Simulation summary

Within transition-state theory on r2SCAN+rVV10, the reaction C5H13O2Si* + H* → C3H8 + C2H6O2Si* at a full inhibitor layer of trimethoxy(propyl)silane (bound by Si(nPr)(OMe)3 + H* → SiC5H13O2* + CH4O; 1.8 per nm²) on TiN(111) capped by 1 ML O in the next-layer N positions, with one in three O bearing H (1.62 nm² cell) (remark: this method missed its lab check on layers' densities and losses; a higher saddle may lie on the way) is found to have a log10 of the net turnover frequency in s⁻¹ at 150 °C, neglecting competing reactions of -8.3, a log10 of the net turnover frequency in s⁻¹ at 250 °C, neglecting competing reactions of -4.1, a log10 of the net turnover frequency in s⁻¹ at 350 °C, neglecting competing reactions of -1.3 and a log10 of the net turnover frequency in s⁻¹ at 450 °C, neglecting competing reactions of 0.7.
The reaction N-H* + AlHMe2 → N-AlHMe* + CH4 (AlHMe2 = hydridodimethylaluminium) on NH2/NH-terminated amorphous Si3N4 (4.3 NH2/nm², 4.3 NH/nm²) (1.16 nm² cell, gas at 10 Pa) was studied in transition-state theory on r2SCAN+rVV10 (remark: this method missed its lab check on sticking probabilities; a higher saddle may lie on the way; its edge-sharing tetrahedra may be unusually reactive; one patch of a glass that a learned potential made; the slab has a lower form; with estimated vibrations), where its log10 of the net turnover frequency in s⁻¹ at 150 °C, neglecting competing reactions equals 0.3, its log10 of the net turnover frequency in s⁻¹ at 250 °C, neglecting competing reactions equals 2.7, its log10 of the net turnover frequency in s⁻¹ at 350 °C, neglecting competing reactions equals 3.8 and its log10 of the net turnover frequency in s⁻¹ at 450 °C, neglecting competing reactions equals 3.3.
The reaction O-[C4H12NSi]* + MoCp2H2 → O-MoH(C5H5)2* + [C4H12NSi]H (MoCp2H2 = bis(cyclopentadienyl)dihydridomolybdenum) at a full inhibitor layer of bis(dimethylamino)dimethylsilane (bound by SiMe2(NMe2)2 + H* → SiC4H12N* + C2H7N; 1.8 per nm²), less one molecule per cell, on a-Al2O3 slab with 7.2 surface OH per nm² (1.11 nm² cell, gas at 10 Pa) was studied in transition-state theory on rev-vdW-DF2//r2SCAN+rVV10 (remark: not checked against measurements; from a constrained structure, not a true saddle; one patch of a glass that a learned potential made; the slab has a lower form; with estimated vibrations), where its log10 of the net turnover frequency in s⁻¹ at 150 °C, neglecting competing reactions equals -26.7, its log10 of the net turnover frequency in s⁻¹ at 250 °C, neglecting competing reactions equals -21.9 and its log10 of the net turnover frequency in s⁻¹ at 350 °C, neglecting competing reactions equals -18.6.
The reaction O-H* + Hf(MeCp)2Me(OMe) → O-Hf(MeCp)2(OMe)* + CH4 (Hf(MeCp)2Me(OMe) = methoxo(methyl)bis(methylcyclopentadienyl)hafnium) at a full inhibitor layer of bis(dimethylamino)dimethylsilane (bound by SiMe2(NMe2)2 + H* → SiC4H12N* + C2H7N; 1.7 per nm²) on a-HfO2 slab with 6.7 surface OH per nm² (1.19 nm² cell, gas at 10 Pa) was studied in transition-state theory on r2SCAN+rVV10 (remark: not checked against measurements; a surface atom is drawn up, over an unknown barrier; an unconfirmed saddle; one patch of a glass that a learned potential made; the separated products may be too high; with estimated vibrations), where its log10 of the net turnover frequency in s⁻¹ at 150 °C, neglecting competing reactions equals -22.1, its log10 of the net turnover frequency in s⁻¹ at 250 °C, neglecting competing reactions equals -18.8 and its log10 of the net turnover frequency in s⁻¹ at 350 °C, neglecting competing reactions equals -16.5.
The reaction O-H* + Ru(C6H6)(chd) → O-Ru(C6H6)(chd·H)* (Ru(C6H6)(chd) = (benzene)(1,3-cyclohexadiene)ruthenium) on a-Ta2O5 slab with 4.7 surface OH per nm² (1.27 nm² cell, gas at 10 Pa) was studied in transition-state theory on rev-vdW-DF2//r2SCAN+rVV10 (remark: this method missed its lab check on sticking probabilities; a lower path may exist; one patch of a glass that a learned potential made; the path runs on past a lower product; the product can fall back, so it assumes a further step that takes 1 s; the slab has a lower form), where its log10 of the net turnover frequency in s⁻¹ at 150 °C, neglecting competing reactions equals -10.0, its log10 of the net turnover frequency in s⁻¹ at 250 °C, neglecting competing reactions equals -11.0, its log10 of the net turnover frequency in s⁻¹ at 350 °C, neglecting competing reactions equals -11.6 and its log10 of the net turnover frequency in s⁻¹ at 450 °C, neglecting competing reactions equals -12.1.
The reaction AlHMe2 → AlHMe* + Me* (AlHMe2 = hydridodimethylaluminium) on bare Cu(111) surface (0.88 nm² cell, gas at 10 Pa) was studied in transition-state theory on optB88-vdW//r2SCAN+rVV10 (remark: r2SCAN+rVV10 missed its lab check on sticking probabilities; the product can fall back, so it assumes a further step that takes 1 s; with estimated vibrations), where its log10 of the net turnover frequency in s⁻¹ at 150 °C, neglecting competing reactions equals -5.1, its log10 of the net turnover frequency in s⁻¹ at 250 °C, neglecting competing reactions equals -4.3, its log10 of the net turnover frequency in s⁻¹ at 350 °C, neglecting competing reactions equals -5.1 and its log10 of the net turnover frequency in s⁻¹ at 450 °C, neglecting competing reactions equals -6.1.
Within transition-state theory on r2SCAN+rVV10, the reaction [C3H8N]* + Hf(NMe2)4 → NMe2* + [C3H8N]Hf(NMe2)3* (Hf(NMe2)4 = tetrakis(dimethylamido)hafnium) at a full inhibitor layer of trimethylamine (bound by NMe3 → C3H8N* + ½ H2; 3.4 per nm²), less one molecule per cell, on bare W(110) surface (1.48 nm² cell, gas at 10 Pa) (remark: not checked against measurements; an unconfirmed saddle; the product can fall back, so it assumes a further step that takes 1 s; with estimated vibrations) is found to have a log10 of the net turnover frequency in s⁻¹ at 150 °C, neglecting competing reactions of -20.4, a log10 of the net turnover frequency in s⁻¹ at 250 °C, neglecting competing reactions of -20.2 and a log10 of the net turnover frequency in s⁻¹ at 350 °C, neglecting competing reactions of -20.1.
The reaction Ge-H* + SiH2Cl2 → Ge-SiH2Cl* + HCl on H/Si0.5Ge0.5(100)-(2×1) (two H per dimer, one on each atom) (1.22 nm² cell, gas at 10 Pa) was studied in transition-state theory on r2SCAN+rVV10 (remark: this method missed its lab check on sticking probabilities; one random arrangement of the alloy; with estimated vibrations), where its log10 of the net turnover frequency in s⁻¹ at 150 °C, neglecting competing reactions equals -16.3, its log10 of the net turnover frequency in s⁻¹ at 250 °C, neglecting competing reactions equals -13.1, its log10 of the net turnover frequency in s⁻¹ at 350 °C, neglecting competing reactions equals -10.8 and its log10 of the net turnover frequency in s⁻¹ at 450 °C, neglecting competing reactions equals -9.2.
The reaction C3H9Si* + H2 → C3H10Si + H* at a full inhibitor layer of (dimethylamino)trimethylsilane (bound by SiMe3(NMe2) + H* → SiC3H9* + C2H7N; 0.7 per nm²) on SiOCH, modeled as methylated amorphous SiO2 with 2.8 Si-CH3 and 1.4 OH per nm² (1.45 nm² cell, gas at 10 Pa) was studied in transition-state theory on rev-vdW-DF2//r2SCAN+rVV10 (remark: r2SCAN+rVV10 missed its lab check on layers' densities and losses; one patch of a glass that a learned potential made; the slab may have a lower form), where its log10 of the net turnover frequency in s⁻¹ at 150 °C, neglecting competing reactions equals -27.5, its log10 of the net turnover frequency in s⁻¹ at 250 °C, neglecting competing reactions equals -21.7, its log10 of the net turnover frequency in s⁻¹ at 350 °C, neglecting competing reactions equals -17.8 and its log10 of the net turnover frequency in s⁻¹ at 450 °C, neglecting competing reactions equals -15.0.
Within transition-state theory on rev-vdW-DF2//r2SCAN+rVV10, the reaction SiPh(OMe)3 → SiPh(OMe)2* + OMe* (SiPh(OMe)3 = trimethoxy(phenyl)silane) on bare Mo(110) surface (1.12 nm² cell, gas at 10 Pa) (remark: this method missed its lab check on sticking probabilities; crowded by its periodic images; the product can fall back, so it assumes a further step that takes 1 s) is found to have a log10 of the net turnover frequency in s⁻¹ at 150 °C, neglecting competing reactions of 4.3, a log10 of the net turnover frequency in s⁻¹ at 250 °C, neglecting competing reactions of 4.2, a log10 of the net turnover frequency in s⁻¹ at 350 °C, neglecting competing reactions of 4.0 and a log10 of the net turnover frequency in s⁻¹ at 450 °C, neglecting competing reactions of 3.6.
The reaction Ru(acac)2(CO)2 → Ru(acac)(CO)2* + acac* (with further changes of bonds; Ru(acac)2(CO)2 = bis(acetylacetonato)dicarbonylruthenium) on clean C54-TiSi2(001) surface (1.57 nm² cell, gas at 10 Pa) was studied in transition-state theory on rev-vdW-DF2//r2SCAN+rVV10 (remark: this method missed its lab check on sticking probabilities; a higher saddle may lie on the way; a lower, reacted state exists; crowded by its periodic images; includes a rearrangement of the surface; its electronic state is in doubt; other bonds change too; the adsorbed molecule has a nearly broken bond; the product can fall back, so it assumes a further step that takes 1 s; the slab has a lower form), where its log10 of the net turnover frequency in s⁻¹ at 150 °C, neglecting competing reactions equals -0.7, its log10 of the net turnover frequency in s⁻¹ at 250 °C, neglecting competing reactions equals -0.4, its log10 of the net turnover frequency in s⁻¹ at 350 °C, neglecting competing reactions equals -0.2 and its log10 of the net turnover frequency in s⁻¹ at 450 °C, neglecting competing reactions equals -0.1.
The reaction SiH3Me → SiH2Me* + H* (SiH3Me = methylsilane) on bare Ge(100) slab with buckled Ge–Ge dimers in p(2×2) periodicity (1.28 nm² cell, gas at 10 Pa) was studied in transition-state theory on r2SCAN+rVV10 (remark: this method missed its lab check on sticking probabilities; a lower path may exist; the product can fall back, so it assumes a further step that takes 1 s), where its log10 of the net turnover frequency in s⁻¹ at 150 °C, neglecting competing reactions equals -0.2, its log10 of the net turnover frequency in s⁻¹ at 250 °C, neglecting competing reactions equals 0.1, its log10 of the net turnover frequency in s⁻¹ at 350 °C, neglecting competing reactions equals 0.2 and its log10 of the net turnover frequency in s⁻¹ at 450 °C, neglecting competing reactions equals -0.5.